First-principles data

Calculations on the F–Nb complex (F_{i}–Nb_{Hf}) in baddeleyite-type HfO2 (charge -1, spin 1/2, about C1 symmetry, nucleus: O with 3 Hf at 2.16 to 2.28 Å and 1 Nb at 2.18 Å, 2.18 Å from the atom with the most spin) with r2SCAN on HSE06 geometries (remark: in a test radical the isotropic part was over 25% off the all-electron value) yield an isotropic ¹⁷O hyperfine coupling a of -3.01 MHz and an axial ¹⁷O hyperfine coupling b (A∥ = a + 2b) of -4.25 MHz.